Calculated properties

According to ωB97M-V//ωB97X-D3(BJ), the gas-phase dissociative ionization e⁻ + i-C3F7 → CF3CF⁺ + CF3 + 2 e⁻ (parent molecule: heptafluoroisopropyl radical) (remark: not checked against measurements) has a thermochemical threshold at 0 K of 14.10 eV.
According to r2SCAN-D4//ωB97X-D3(BJ), the RhI⁻ + I dissociation channel of electron attachment to an isolated RhI2 molecule (remark: not checked against measurements; a ground state's spin is unsure) has a thermochemical threshold at 0 K of 0.71 eV.
According to r2SCAN-D4//ωB97X-D3(BJ), the gas-phase dissociative ionization e⁻ + Hf(OMe)4(AsH3) → Hf(OMe)3(AsH3) + OCH3⁺ (rearranged) + 2 e⁻ (remark: not checked against measurements) has a thermochemical threshold at 0 K of 12.22 eV.
According to B2GP-PLYP-D3(BJ)//ωB97X-D3(BJ), the gas-phase dissociative electron attachment e⁻ + ZrCl(OMe)3 → ZrCl(OMe)2 + OCH3⁻ (remark: not checked against measurements) has a thermochemical threshold at 0 K of 3.47 eV.